the gas-phase reaction [In(OMe)3]2 → 2 In(OMe)3 by r2SCAN-D4//PBE0-D3(BJ) (remark: not checked against measurements) => dissociation enthalpy at 298 K 222.0 kJ/mol
amorphous Al2O3 with 7.2 OH per nm², reaction Ru(tmm)(CO)3 → Ru(tmm)(CO)2* + CO (Ru(tmm)(CO)3 = tricarbonyl(trimethylenemethane)ruthenium) at a full inhibitor layer of (dimethylamino)trimethylsilane (bound by SiMe3(NMe2) + H* → SiC3H9* + C2H7N; 2.7 per nm²), less one molecule per cell,, 1.11 nm² cell, gas at 10 Pa by transition-state theory on ωB97M-V//r2SCAN+rVV10 (remark: not checked against measurements; one patch of a glass that a learned potential made; the slab has a lower form; with estimated vibrations) => log10 of the net rate per site in s⁻¹, ignoring competing reactions (150 °C) -9.2, log10 of the net rate per site in s⁻¹, ignoring competing reactions (250 °C) -7.6, log10 of the net rate per site in s⁻¹, ignoring competing reactions (350 °C) -6.4
the reaction SiH3Cl* → SiH3* + Cl* on Co/Si-terminated CoSi2(110) by rev-vdW-DF2 (remark: this method missed its lab check; it probably has a faster way to split) => activation barrier from the adsorbed reactant 0.48 eV, energy of the transition state relative to the gas-phase reactant 0.04 eV
isolated Ag atom on defective free-standing ML 1H-TaS2 (one V_S, upper S sublayer) by rev-vdW-DF2 (remark: the same calculation in r2SCAN+rVV10 missed its lab check) => binding energy (at its deepest site, against the free atom, positive if bound) 2.55 eV, energy relative to the free atom (at the transition state for passing through) 1.30 eV, energy relative to bulk Ag (at its deepest site) 0.21 eV, energy relative to bulk Ag (at the transition state for passing through) 4.06 eV, energy relative to an adatom on the pristine sheet (at its deepest site) -0.53 eV, energy relative to an adatom on the pristine sheet (at the transition state for passing through) 3.33 eV
gaseous Mn(CO)3, name: tricarbonylmanganese by PBE0-D3(BJ)//ωB97X-D3(BJ) (remark: not checked against measurements; the double hybrid and the other functionals disagree; a ground state's spin is unsure) => anion vertical detachment energy 1.72 eV
Mo(CH2CHCH2)Cp(CO) adsorbed on Mo(321) by RPBE//rev-vdW-DF2 (remark: the same calculation in rev-vdW-DF2 missed its lab check) => formation energy (against Mo(s), CH4(g), H2O(g) and H2(g)) 9.21 eV
MgCl2(10-14) facet, reaction Mg* + NMe3(g) → Mg(NMe3)* at a top Mg atom (originally bonded to 5 Cl), 1.56 nm² supercell by ωB97M-V//r2SCAN+rVV10 (remark: not checked against measurements) => reaction energy of the ligand's uptake -1.21 eV
iridium monosilicide (IrSi) (Pnma, orthorhombic), V_Si–N complex, N next to 4 Ir, host Ir displaced off the lattice sites, including the vacancy's formation, N taken from N2 gas, removed Si referred to the pure element by r2SCAN+rVV10 on rescaled r2SCAN geometries (remark: not checked against measurements) => solution energy (without zero-point energy) 4.20 eV, solution energy (with zero-point energy from r2SCAN) 4.23 eV
the reaction CHCHCHC* → CHCHC* + CH* on Al/Sc-terminated Al3Sc(111) by RPBE//rev-vdW-DF2 (remark: a much lower path may exist) => activation barrier from the adsorbed reactant 1.52 eV
amorphous In-Zn-O with In:Zn = 1:3, O atom (bonded to 1 In and 3 Zn; 3.96 Å from the defect) at an O vacancy holding two H (charge 0; as two H on metals; the missing O was bonded to 3 In and 1 Zn; nearest metals In at 2.1 Å, Zn at 2.1 Å, In at 2.2 Å, In at 2.6 Å and Zn at 2.9 Å) by DFT (r2SCAN) (remark: such values missed their lab check; a learned potential made the glass) => quadrupole coupling C_Q of ¹⁷O -2.47 MHz, field-gradient asymmetry η 0.71
monoclinic (P21/c) ZrO2 with Ti on 6.25% of the cation sites, clamped to the polar phase's (111) plane at +2% biaxial strain, in its own lowest orientation, one quasi-random Zr30Ti2O64 cell by DFT (r2SCAN) (remark: not checked against measurements) => shortest edge of the pseudocubic cell 4.969 Å, middle edge of the pseudocubic cell 5.147 Å, longest edge of the pseudocubic cell 5.331 Å
orthorhombic TNSe, r2SCAN-relaxed structure, a < b < c by DFT-PBEsol (remark: without dispersion, so weakly bound layers or chains may lie too far apart) => mean Fermi velocity 2.96 ×10⁵ m/s
wurtzite ZnO alloyed with Na and Ga at 25% and 25% of the cation sites, respectively, relaxed lattice parameters and positions (zero stress), one Zn24Na12Ga12O48 SQS, no configurational averaging by DFT-PBEsol (remark: not checked against measurements) => lattice constant a 3.310 Å, lattice constant c 5.259 Å
RhSi (P213) by RPBE on rescaled r2SCAN geometries => bulk density of states at the Fermi level 0.147 states/(eV atom)
ordered Hf0.5Zr0.5O2 (Pc, monoclinic), yttrium-hydrogen pair (Y_Hf–H_i), polar orthorhombic phase, Hf and Zr in alternate (001) planes, charge -2, C1 symmetry, local vibrational mode: the highest of 3 by RPBE at r2SCAN's lattice => harmonic wavenumber 1477 cm-1
platinum dialuminide (PtAl2) (Fm-3m, cubic), off-center substitutional N at the Pt site by LAK + defect scattering theory (remark: not checked against measurements) => residual resistivity in the dilute limit 14.0 μΩ cm per at.%
elemental ruthenium (Ru) (P63/mmc, hexagonal), suspended (0001)-oriented film, 0.21 nm in thickness,, 1-atomic-layer slab by PBEsol on rescaled r2SCAN geometries => largest atomic magnetic moment 1.39 μB, net sum of the atomic magnetic moments (per 1-atom cell) 1.39 μB
cubic aluminum monophosphide, copper interstitial, each chemical potential set to the energy per atom of the pure element by hybrid DFT (HSE06) (remark: a lower state may be missing; not checked against measurements) => formation energy with Fermi level in mid gap 0.79 eV, most stable charge with Fermi level in mid gap 1 e, formation energy with Fermi level at valence band top (charge +1) -0.35 eV
amorphous Si3N4 with 4.3 NH2 and 4.3 NH per nm², reaction [C6H5S]* + MoCl5 → Cl* + [C6H5S]MoCl4 at a full inhibitor layer of benzenethiol (bound by PhSH + NH2* → C6H5S* + NH3; 3.4 per nm²), 1.16 nm² cell by optB88-vdW//r2SCAN+rVV10 (remark: not checked against measurements; its edge-sharing tetrahedra may be unusually reactive; one patch of a glass that a learned potential made; the slab has a lower form) => reaction energy (from the separated reactants to the adsorbed products) -1.30 eV, reaction energy (from the separated reactants to the separated products) -0.11 eV
gaseous GeEt by PBE0-D3(BJ) => dipole moment 0.91 D, HOMO energy -4.78 eV, theoretical HOMO-LUMO gap 2.13 eV, zero-point energy 164.5 kJ/mol, standard entropy at 298 K 305 J/(mol K), harmonic wavenumber of the strongest infrared band 3031 cm-1
sodium–copper neutral-atom pair in isolation, energy: CM frame, scattering: classical, potential: repulsive part, state: lowest found by scalar-relativistic LDA (remark: not checked against measurements) => momentum-transfer cross section (at 100 eV) 2.69 Å², momentum-transfer cross section (at 300 eV) 1.58 Å², momentum-transfer cross section (at 1000 eV) 0.747 Å², momentum-transfer cross section (at 3000 eV) 0.344 Å²
electron-impact cracking of GeH3Br gas to GeH3⁺ + Br + 2e⁻ by PBE0-D3(BJ)//ωB97X-D3(BJ) (remark: not checked against measurements) => thermochemical threshold energy at 0 K 11.51 eV
Zr-substituted ZnO (P63mc, Zn-site dopant fraction 2.08%, dopant density 8.8×10²⁰ cm⁻³), periodic dopants in charge state q = 0, undoped lattice parameters from r2SCAN, w/o SOC by HSE06 on r2SCAN geometries (remark: not checked against measurements) => mean energy of the Zr d level in the conduction band (above the valence band edge) 5.48 eV, bottom of the Zr d level in the conduction band (above the valence band edge) 5.44 eV, top of the Zr d level in the conduction band (above the valence band edge) 5.49 eV, filling of the Zr d level in the conduction band 0.0 %, share on Zr of the Zr d level in the conduction band 74 %
diamond cubic elemental silicon, boron-indium pair (B_Si–In_Si), spin magnetic moments of 0 and 1 μB in charge states 0 and -1, respectively by HSE06 + one-dimensional multiphonon theory (remark: the spin is unsure; from an extrapolated curve; near or past the s-wave limit, so it only shows fast capture; such values missed their lab check badly, and real capture can be far faster) => direct multiphonon capture cross-section at 300 K (hole capture at charge -1) 9.7e-14 cm², direct multiphonon capture cross-section at 150 K (hole capture at charge -1) 7.8e-14 cm², direct multiphonon capture cross-section at 450 K (hole capture at charge -1) 1.1e-13 cm², direct multiphonon capture coefficient at 300 K (hole capture at charge -1) 1.5e-06 cm³/s, activation energy of the capture cross-section near 300 K (hole capture at charge -1) 0.01 eV